Calculated properties

[r2SCAN meta-GGA] C_Si at the (111) twin boundary of MnP-type NiSi, substituting for Si 1.6 Å from the boundary plane, one solute atom per 1.14 nm² (remark: not checked against measurements): segregation energy from a substitutional site in bulk NiSi (negative if bound) = 0.13 eV